Simulation summary

1. CuPdCo4Pt2 [P2/m]: MACE-MPA-0 (machine-learned potential) lowest optical phonon at the zone centre (negative if imaginary) 47.10 cm⁻¹
2. GeBi₂Te₄, 2D form: PBEsol lowest optical phonon at the zone centre (negative if imaginary) 29.48 cm⁻¹
3. Al₅P₄As [Imm2, no. 44]: PET-OMat-S+D3(BJ) (machine-learned potential) lowest optical phonon at the zone centre (negative if imaginary) 85.57 cm⁻¹
4. 2H-Ge, +3% shear strain between [1-100] and [0001]: r²SCAN lowest optical phonon at the zone centre (negative if imaginary) 52.03 cm⁻¹
5. SnGeSi₂O₈ [C2, no. 5]: SevenNet-0 (machine-learned potential) lowest optical phonon at the zone centre (negative if imaginary) 61.24 cm⁻¹
6. BaFe₂ZrO₆ [P4/mmm, no. 123]: SevenNet-l3i5 (machine-learned potential) lowest optical phonon at the zone centre (negative if imaginary) -259.4 cm⁻¹
7. Ta₂Al₃C₄ [P6₃/mmc, no. 194]: MACE-MPA-0 (machine-learned potential) lowest optical phonon at the zone centre (negative if imaginary) 42.05 cm⁻¹
8. SiGe [Ama2], +1.5% shear strain between [001] and [010]: Tersoff (force field) lowest optical phonon at the zone centre (negative if imaginary) 124.1 cm⁻¹